Computed values

We ran PBEsol at r2SCAN's lattice on Hf on Zr's site next to N on O's site in monoclinic ZrO2 (space group P21/c) (charge +2, at a 3-fold site of O, C1 symmetry) and found that its d(N–O) at the defect is 1.378 angstrom.

We ran DFT-r2SCAN on the complex formed by a Lu substitutional on Hf and a Sn substitutional on Hf in baddeleyite-type HfO2 (minimum-energy configuration at every charge state) (remark: not checked against measurements) and found that its relaxation volume in charge state -1 with the Fermi level at the valence band maximum is 6.5 Å³, its Ω_rel for q = -1 with EF at the conduction-band minimum is 5.6 Å³, its change in formation energy per unit tensile biaxial strain in the (001) plane for charge state -1 with the Fermi level at the valence band maximum is -88 meV/% and its slope of defect formation energy vs. tensile strain, uniaxial stress along [100], charge -1, Fermi level at the valence band edge is -73 meV/%.

We ran harmonic transition-state theory on rev-vdW-DF2 on the elementary step O2* → 2O* on Rh(111) with a P precoverage of 6.0 × 10¹⁴ atoms/cm² (slab area 1.01 × 10⁻¹⁴ cm² per cell) (remark: this method missed its lab check on clean surfaces' barriers; no saddle, as the path falls straight to the products; may be too fast, as any rise to the separated fragments isn't counted; a reactant or product has no intact minimum) and found that its log10(k_rev/s⁻¹) at 300 °C, per site at unit coverages is -18.5.

When the third transition state in the aqueous cleavage of the Ge-O bond of Ge(OH)3-OSiH3 (a cluster model of SiGe's oxide) by OH⁻ (4 further explicit waters, etchant at 1 mol/L, associative path; at this point: Ge-O breaks) is calculated with B3LYP-D4/C-PCM, the germanium–oxygen separation along the bond to the leaving group is 2.590 angstrom and the imag. freq. (abs. value) is 79 cm^-1.

When an intermediate of the gas-phase oxidative addition RhCl(CO) + SiHCl3 → RhH(SiCl3)Cl(CO) (triplet, with both the old and the new bonds) is calculated with r2SCAN-D4//ωB97X-D3(BJ) (remark: not checked against measurements), the H(298 K) − ΣH(free reactants, 298 K) is -58.3 kJ/mol.

When a Ni substitutional on Zn in MgZnO2 (space group No. 26) (alloy with ordered site occupancies) is calculated with DFT-HSE06 (remark: this method missed its lab check on levels), the 300 K emission peak width (FWHM) for capture of a CBM electron by the +1 charge state is 0.74 eV.

We ran PBEsol ΔSCF on r2SCAN+rVV10 geometries on a surface N atom (bonded to 3 Si, and to B of the adsorbate; 0.4 Å above the adsorbate-free surface's top heavy atom) beside intact adsorbed BCl3 on clean (10-10) surface of β-Si3N4 (coverage 0.76 × 10¹⁴ cm⁻²) (remark: its lab check passed, but had no case like this; at best metastable, as a reacted form is lower; a bond of the surface opens) and found that its BE(N 1s) relative to E_vac of the surface prior to adsorption (single-line experimental calibration) is 405.58 eV and its N 1s relative binding energy (substrate line set to zero) is 1.92 eV.

When N3≡Ga• + OH near the polar-face Si3N4/Al0.25Ga0.75N interface (in Al0.25Ga0.75N, 0.6 Å from the metal-polar Al0.25Ga0.75N(0001)/Si3N4 interface (no. 1)) is calculated with TASK (remark: one site in one model; a metastable level in HSE06; the glass itself may hold the carrier; a lower structure may be missing; the passivant also bonds to other atoms; the carrier is trapped on other atoms nearby; its depth differs with its charge; the same calculation in HSE06 missed its lab check), the (+2/+1) charge transition level above the VBM of Al0.25Ga0.75N is 0.28 eV, the (+2/0) charge transition level above the VBM of Al0.25Ga0.75N is 0.28 eV and the (+1/0) charge transition level above the VBM of Al0.25Ga0.75N is 0.28 eV.

When a Cr substitutional on Ti in antiferrodistortive SrTiO3 (net spin moment: 0 μB for charge +2, 1 μB for charge +1) is calculated with HISS + one-dimensional multiphonon theory with HSE06 coupling (remark: the same atoms are lower as another defect; depends on the cell's size; may include a distortion of the host itself; other routes probably dominate; such values missed their lab check badly, and real capture can be far faster), the hole trapping cross-section at 300 K, direct multiphonon mechanism, trap charge +1 before capture is 1.4e-18 cm².

We ran HSE06 on r2SCAN+rVV10 geometries on polar orthorhombic (Pca21) Hf0.25Zr0.75O2 with Ca on 6.25% of the cation sites and compensating vacancies on 3.12% of the O sites (stress-free, one quasi-random Zr23Hf7Ca2O62 cell, uniform polarization reversal with oxygen crossing the cation planes, through Pbcm) and found that its computed band gap (at the transition state) is 4.81 eV.

When decohesion at a (0001) layer of aluminum atoms substituting for ruthenium in Ru (space group No. 194) (15.79 Al atoms/nm² (1 per primitive in-plane cell), charge-neutral supercell, cleaved between atomic layers 2.13 Å apart) is calculated with PBEsol on rescaled r2SCAN geometries (remark: the same calculation in r2SCAN missed its lab check), the change in relaxed cleavage energy per aluminum atom (energy of segregation from the crystal to the cleaved surface, negative means embrittlement) is -0.32 eV and the relative change in relaxed cleavage energy compared with the pristine crystal is -13.6 %.

We ran harmonic transition-state theory on RPBE//rev-vdW-DF2 on CH3CH2I* → CH2CH2I* + H* on Mo(110), 1.1 C6H5CH3 per nm² precoverage (slab area 1.75 × 10⁻¹⁴ cm² per cell) (remark: the path may rise further; only an estimate, as no saddle converged; further bonds break past the saddle) and found that its log10(k1/s⁻¹), forward step, T = 200 °C is 8.7, its log10(k1/s⁻¹), forward step, T = 300 °C is 9.2 and its log10(k1/s⁻¹), forward step, T = 400 °C is 9.7.

We ran HSE06 ΔSCF on r2SCAN geometries on Al on In's site next to Mo on In's site in bixbyite In2O3 (space group Ia-3) (charge +3, on the In site with 6 O at 2.18 Å and the In site with 6 O at 2.13 to 2.23 Å, atom: Al with 5 O at 1.85 to 1.97 Å, part of the defect) (remark: such values missed their lab check, which had only other elements) and found that its ΔEB(Al 2p) relative to Al_In (q = 0) is 1.00 eV.

We ran LC-ωPBE-D3(BJ)/SMD//B3LYP-D4 on the reaction of H3O⁺(aq) with the SiO2 model cluster SiF3-OSi(OH)3 that hydrolyzes the Si–O bond (associative pathway, 4 additional explicit waters, etchant concentration 1 mol/L) (remark: this method missed its lab check; probably too high, as the hydronium must stay beside the bond) and found that its Gibbs free energy barrier at 25 °C (largest rise from the reactants or any preceding minimum) is 50.7 kJ/mol and its log₁₀(k_TST/s⁻¹) per bond (25 °C, [etchant] = 1 M) is 3.9.

When a free-standing 6-cation-layer (01-11) slab of hexagonal P-3m1 La2O3 (+2% biaxially strained bare slab, indexed to a 3.9 × 3.9 × 6.1 Å cell) is calculated with r2SCAN+rVV10 (remark: not checked against measurements; the k-mesh can miss a band edge), the χ (bulk CBM, two-surface average) is 0.92 eV.

We ran HSE06 on r2SCAN+rVV10 geometries on cerium-doped Hf0.5Zr0.5O2 in the polar Pca2_1 phase, Ce on 12.5% of cation sites (uniform switching with polar-spacer interchange, (001) film, ε_biax = 0%, one quasirandom Hf14Zr14Ce4O64 cell) and found that its computed band gap (at the transition state) is 4.05 eV.